Calculated properties

model SiOCH: methylated a-SiO₂, 2.8 Si-CH₃ nm⁻², 1.4 OH nm⁻², reaction Ru(tmm)(CO)3 → Ru(tmm)(CO)2* + CO (Ru(tmm)(CO)3 = tricarbonyl(trimethylenemethane)ruthenium) at a full inhibitor layer of HCOOH (bound by HCOOH + OH* → CHO2* + H2O; 1.4 per nm²), 1.45 nm² periodic slab, gas held at 10 Pa
functional: transition-state theory on r2SCAN+rVV10
remark: not checked against measurements; an unconfirmed saddle; one patch of a glass that a learned potential made; the slab may have a lower form; with estimated vibrations
Arrhenius activation energy of the reaction from the adsorbed state (250 °C): 1.76 eV
log10 of the prefactor of the reaction from the adsorbed state in s⁻¹ (250 °C): 13.1
log10 of the rate constant of the reaction from the adsorbed state in s⁻¹ (250 °C): -3.9
log10 of the reverse rate constant in s⁻¹ (250 °C): 9.6
log10 of the reaction probability per collision (250 °C): -17.5

low-density a-InGaZnO₄ (ρ = 5.53 g/cm³), O atom (bonded to 1 In, 1 Ga and 2 Zn; 2.92 Å from the defect) at interstitial H (charge -1; as H on metal; nearest metals Zn at 1.6 Å, Zn at 2.0 Å, Zn at 2.6 Å, Ga at 3.1 Å and Ga at 3.2 Å)
functional: r2SCAN meta-GGA
remark: such values missed their lab check; a learned potential made the glass; usually not the lowest form at this charge
quadrupole coupling C_Q of ¹⁷O: 3.82 MHz
field-gradient asymmetry η: 0.75

adsorbate-free Si(001)-(2x1), band of the symmetric C-H stretch of CH3 bonded to Si (one mode per cell) at the reacting site after the step SiH3CH3(g) → SiH2CH3* + H* (at neighbouring atoms of two dimers in one row (bare Ge and bare Ge)), A_cell = 2.4 nm²
functional: DFT (PBEsol)
remark: not checked against measurements; the product may have lower forms
infrared intensity (per cell, field normal to the surface): 0.0 km/mol

slab model of the orthorhombic Pca21 HfO₂ (001) surface (free-standing, 6 cation layers), polar direction c, N-for-O substitution on the positive side and F-for-O on the negative side, each at 1 per 26 Å²
functional: HSE06 on r2SCAN+rVV10 geometries
remark: this method missed its lab check; the k-mesh can miss a band edge
ionisation energy (from the bulk band edge, polarization's positive face): 8.18 eV
ionisation energy (from the bulk band edge, polarization's negative face): 8.47 eV

Σ3 (112) symmetric tilt grain boundary about the [11̄0] axis in CsCl-type RuAl, with Sn substituting for Al, segregant areal density 2.29 nm^-2
functional: LAK + Landauer transport
remark: the same calculation in r2SCAN missed its lab check on pure metals' clean boundaries; may not be converged
specific resistance added to the clean boundary's: -0.043 fΩ m²
specific resistance: 0.654 fΩ m²
mean electron reflection probability: 47.2 %
Landauer conductance per area: 0.7213 ×10¹⁵ S/m²

amorphous Si3N4 with 4.3 NH2 and 4.3 NH per nm², W(CO)6 adsorbed, 1.16 nm² cell, gas at 10 Pa
functional: transition-state theory on ωB97M-V//r2SCAN+rVV10
remark: not checked against measurements; one patch of a glass that a learned potential made; the slab has a lower form
log10 of the equilibrium fractional coverage by the intact molecule, ignoring reactions (250 °C): -7.8

bare Mo(110), reaction MoO2Cl2 → MoOCl2* + O* at a full inhibitor layer of trichloro(propyl)silane (bound by Si(nPr)Cl3 → SiC3H7* + 3 Cl*; 2.0 per nm²), 1.54 nm² cell, gas at 10 Pa
functional: transition-state theory on optB88-vdW//r2SCAN+rVV10
remark: not checked against measurements; its electronic state is in doubt; the inhibitors move aside, over an unknown barrier; with estimated vibrations
log10 of the reverse rate constant in s⁻¹ (400 °C): 11.6
log10 of the forward rate per site in s⁻¹, ignoring the reverse reaction (400 °C): 4.2

amorphous phase of Si₂N₂O, one H2O molecule
functional: r2SCAN+rVV10
remark: not checked against measurements; a learned potential made the glass; for the intact gas, which may also react with the glass; in some cells the gas reacts beyond the saddle
barrier to permeation (highest point of the easiest path through the glass, relative to the free gas, median over 5 cells): 2.70 eV
barrier to permeation with zero-point energy (highest point of the easiest path through the glass, relative to the free gas, median over 5 cells): 2.83 eV
barrier to diffusion (highest point of the easiest path through the glass, relative to the lowest site, median over 5 cells): 3.39 eV
barrier to diffusion with zero-point energy (highest point of the easiest path through the glass, relative to the lowest site, median over 5 cells): 3.40 eV

clean (0001) surface of Ru, reaction Ru(dmbd)(CO)3 → C9H9O3Ru* + H* (dissociative adsorption; dmbd = 2,3-dimethylbutadiene), lateral cell area of 1.01 nm²
functional: RPBE//r2SCAN+rVV10
remark: r2SCAN+rVV10 missed its lab check on barriers; a further reaction gives a lower product; a lower path may exist; other bonds change too
reverse barrier: 1.59 eV

gas-phase dissociation GaMe(NMe2) → Ga(NMe2) + CH3
functional: r2SCAN-D4//ωB97X-D3(BJ)
remark: not checked against measurements
bond dissociation energy at 0 K: 1.10 eV

CH₃CNHC adsorbed on the Rh (111) facet
functional: rev-vdW-DF2
remark: this method missed its lab check
formation energy (against CH4(g), NH3(g) and H2(g)): 3.15 eV

adsorbate-free W(110), one impact of a neutral 25 eV F atom, normal impact, in-plane distance from the aim point 0.87 Å for outermost-layer W and 0.84 Å for W at depth 2.1 Å, sample at 0 K, depths referenced to the topmost host atom, negative outward
functional: r2SCAN molecular dynamics
remark: one trajectory, not a mean
depth of the projectile (at 21.4 fs): -0.69 Å
depth of the projectile (at 26.1 fs): -0.82 Å
depth of the projectile (at 34.9 fs): -1.57 Å
depth of the projectile (at 39.1 fs): -1.98 Å
depth of the projectile (at 43.3 fs): -2.36 Å
depth of the projectile (at 52.1 fs): -3.10 Å